Calculated properties

rearranged form of amorphous InGaZnO4 with OH, recoil ejection of Ga(OH) from the surface, kick along the outward normal to the group Ga(OH) as a whole, which has 3 Ga-O bonds to the surface and whose Ga lies 2.48 Å below the highest atom, 1.16 nm² cell at 0 K, one trajectory after a recoil of 16.61 eV by r2SCAN molecular dynamics (remark: may be off, as the trajectory didn't conserve energy well; a learned potential made the glass) => pull-back force on Ga(OH) at 8.73 fs 4.11 eV/Å, pull-back force on Ga(OH) at 17.73 fs 5.12 eV/Å, pull-back force on Ga(OH) at 28.23 fs 5.21 eV/Å, pull-back force on Ga(OH) at 38.73 fs 4.69 eV/Å, pull-back force on Ga(OH) at 52.23 fs 2.87 eV/Å, pull-back force on Ga(OH) at 65.73 fs 1.52 eV/Å